DFT results

compound	space group	system	method	result
ScAlN2	P3m1	+2% biaxial strain in the (11-20) plane	PET-MAD-S 1.6 (machine-learned potential)	strain-induced change in total energy 8.688 meV per atom; mean in-plane stress σ∥ (positive = tensile) 5.639 GPa
cobalt phosphosulfide	Pmn2_1	-2% uniaxial strain along [100]	revTPSS	strain-induced change in total energy 3.858 meV per atom; stress along the uniaxial loading direction (positive for tension) -4.585 GPa
Sc3InN4	I4/mmm	-1% uniaxial strain along [001]	PET-OMAD-S (machine-learned potential)	strain-induced change in total energy 1.164 meV per atom; stress along the uniaxial loading direction (positive for tension) -3.181 GPa
In2GaTe2Se	P-3m1	+3% biaxial strain in the (11-20) plane, other dimensions held	SevenNet-0 (machine-learned potential)	strain-induced change in total energy 5.548 meV per atom; mean in-plane stress σ∥ (positive = tensile) 1.001 GPa